lanthanum iron germanide LaFe₂Ge₂ in I4/mmm, (104) surface plane / r²SCAN / E_surf: 1.19 J/m^2
ordered ZnTe₀.₅S₀.₅ (010) surface in Cm / r2SCAN+rVV10 / E_surf: 0.46 J/m^2
Ti₂ZnGa₃ intermetallic in Cmmm, (130) surface plane / r²SCAN / E_surf: 1.69 J/m^2
silver oxide Ag₄O₃ in I4₁/amd, (114) surface plane / r²SCAN / E_surf: 0.77 J/m^2